Crystal	System	Functional	Remark	Preferred charge state in the p-type limit (Fermi level at the GaAs VBM) [e]	Stable defect charge state at E_F = E_C of GaAs [e]
H interstitial adjacent to the Ga-terminated GaAs(001)/HfO2 interface	0.1 Å into the amorphous HfO2 from interface 2, the lower cation-terminated (001) face of GaAs against HfO2, bonded to 1 O at charge +1, bonded to 1 Ga + 1 Hf at charge -1	r²SCAN	one site in one model; shallow levels aren't counted	1	-1